First-principles data

Q: What does harmonic transition-state theory on RPBE//rev-vdW-DF2 give for the surface reaction CH2C(CH)O* + O* ⟶ CH2C(C)O* + OH* on the Ru(10-11) slab?
A: The log10 of the forward rate constant in s⁻¹ (200 °C, per site at unit coverages) is -0.9, the log10 of the forward rate constant in s⁻¹ (300 °C, per site at unit coverages) is 1.5, the log10 of the forward rate constant in s⁻¹ (400 °C, per site at unit coverages) is 3.3 and the log10 of the backward rate constant in s⁻¹ (300 °C, per site at unit coverages) is 3.0.

Task: estimate the PBEsol result for the coincidence interface of Al-terminated θ-CuAl2(001) with O-terminated α-quartz SiO2(0001) (3:5 coincidence cell, rotation angle 15°, SiO2 strained by 3.5% and -0.4%) (remark: the same calculation in r2SCAN missed its lab check; an idealized interface; the partner is strained, as a thick film wouldn't be; a lower structure may exist; the partner has distorted; the bare oxygen-rich face may have a lower form).
Answer: work of adhesion 5.45 J/m² and work of separation (each face keeping its interfacial atoms) 5.44 J/m²

Task: estimate the HISS result for N on O's site in amorphous In-Zn oxide (In:Zn = 2:1) (at an O site originally bonded to In at 2.09 Å, In at 2.09 Å, In at 2.12 Å) (remark: a learned potential made the glass; not checked against measurements, and a related check on crystals missed; a single hole may be bound too weakly; one site in one model; includes a lasting rearrangement of the glass).
Answer: transition level below conduction band (0/-1) 0.28 eV and transition level above valence band (0/-1) 2.47 eV

Q: What does PBEsol + Boltzmann transport give for tetragonal Al-Ca compound Al4Ca (space group #139) (remark: the same calculation in r2SCAN missed its lab check)?
A: The phonon-limited resistivity at 295 K (along a) is 18.2 μΩ cm, the phonon-limited resistivity at 295 K (along c) is 38.6 μΩ cm and the phonon-limited resistivity at 295 K (averaged over directions) is 22.1 μΩ cm.

Q: What does HSE06 at r²SCAN's lattice give for Al_{Ga}-Ga_{i} in monoclinic Ga2O3 (charge +1, at a 4-fold site of Ga, Cs symmetry, local vibrational mode: the only one) (remark: its lab check passed, but had no case like this; the structure may be metastable in r2SCAN)?
A: The harmonic wavenumber is 894 cm-1.

Q: What does optB88-vdW//rev-vdW-DF2 give for Cl atom transfer from adsorbed AlClF to the Al-terminated Al3Ti(110) surface, leaving AlF* (remark: the same calculation in rev-vdW-DF2 missed its lab check)?
A: The activation barrier from the adsorbed reactant is 0.48 eV.

Q: What does LAK on r²SCAN geometries give for an O atom (bonded to 2 In and 1 Zn; 3.80 Å from the defect) at interstitial H (charge +1; as a hydroxyl; nearest metals Ga at 2.3 Å, Ga at 2.4 Å, Zn at 2.6 Å, Zn at 2.6 Å and Ga at 2.9 Å) in amorphous InGaZnO4 (remark: such values missed their lab check; a learned potential made the glass)?
A: The quadrupole coupling C_Q of ¹⁷O is 3.12 MHz.

Task: estimate the harmonic transition-state theory on r²SCAN+rVV10//rev-vdW-DF2 result for the decomposition of surface-bound BH2Br to surface-bound BH2 and bromine adatom on Mo(111) (remark: the same calculation in rev-vdW-DF2 missed its lab check on barriers; no saddle, as the path falls straight to the products; a reactant or product has no intact minimum).
Answer: log10 of the backward rate constant in s⁻¹ (300 °C, per site at unit coverages) -4.0